First-principles data

LiBiSn2Se4 in P2/m by r2SCAN+rVV10 -> D(EF) 0.031 per eV per atom
monoclinic titanium diantimonide in C2/m by r2SCAN -> D(EF) 0.73 per eV per atom
cubic MgPtCuGa in F4̄3m by r2SCAN -> D(EF) 0.28 per eV per atom
YNi4P2 in R-3m by r2SCAN -> D(EF) 0.60 per eV per atom
Y5Ru4Cu in P4/mmm by r2SCAN -> D(EF) 0.51 per eV per atom
trigonal Y₂Au₆Ga in P3̄m1 by r2SCAN -> D(EF) 0.38 per eV per atom
monoclinic FeNi₈Pd₃ in Pm by r2SCAN -> D(EF) 0.92 per eV per atom
orthorhombic LaZrS₃ in Cmcm by r2SCAN -> D(EF) 0.29 per eV per atom